{"formula": "CaZn3Sb3", "sg": "P63/m", "xc": "r²SCAN+rVV10", "permittivity at 633 nm (ε1)": 11, "permittivity at 633 nm (ε2)": 5.5}
{"formula": "Ca2PdAl3", "sg": "R-3m", "xc": "r²SCAN", "permittivity at 633 nm (ε1)": -9.5, "permittivity at 633 nm (ε2)": 15}
{"formula": "Hf4AuIn", "sg": "P4/mmm", "xc": "r²SCAN", "permittivity at 633 nm (ε1)": 6.9, "permittivity at 633 nm (ε2)": 25}
{"formula": "V5W2Ir", "sg": "I4/mmm", "xc": "r²SCAN", "permittivity at 633 nm (ε1)": -4.4, "permittivity at 633 nm (ε2)": 31}